First-principles data

CoMnO2 (space group I-42d, #122) was studied in r²SCAN+U, where its net magnetic moment equals 0.50 μB per atom.

Cu3LiS4Zr (space group P-43m, #215) was studied in r²SCAN, where its net magnetic moment equals 0.00 μB per atom.

BrFeI4In (space group P1, #1) was studied in r²SCAN+U+rVV10, where its net magnetic moment equals 0.00 μB per atom.

Within r²SCAN+rVV10, KS3Tl5 (space group P31m, #157) is found to have a net magnetic moment of 0.00 μB per atom.

Within PBE, Be15Li2Rh2 (space group P-6m2, #187) is found to have a net magnetic moment of 0.00 μB per atom.

RbAlAsH (space group P3m1) was studied in r²SCAN, where its net magnetic moment equals 0.00 μB per atom.

chromium disilicide (space group C2/c, #15) was studied in PBE, where its net magnetic moment equals 0.00 μB per atom.

Within r²SCAN, H5PtSm (space group Pmc21, #26) (remark: 4f moments left out) is found to have a net magnetic moment of 0.00 μB per atom.

Within PBE, BeO6SiTm2 (space group P21/c, #14) (remark: 4f moments left out) is found to have a net magnetic moment of 0.00 μB per atom.

Fe2Ti6Zn (space group I4/mmm, #139) was studied in r²SCAN+rVV10, where its net magnetic moment equals 0.00 μB per atom.

Nb2O11Tm4 (space group P1, #1) was studied in PBE (remark: 4f moments left out), where its net magnetic moment equals 0.00 μB per atom.

Within r²SCAN+rVV10, ILa5Pb3 (space group P63/mcm, #193) is found to have a net magnetic moment of 0.22 μB per atom.

Within r²SCAN, Pt3Y2Zn (space group Pmc21, #26) is found to have a net magnetic moment of 0.00 μB per atom.

Within r²SCAN, FeCoRhGa (space group F-43m) is found to have a net magnetic moment of 1.25 μB per atom.

Within PBE, LiScSn (space group P63/mmc, #194) is found to have a net magnetic moment of 0.00 μB per atom.

Ni5Zr (space group P6/mmm, #191) was studied in PBE, where its net magnetic moment equals 0.19 μB per atom.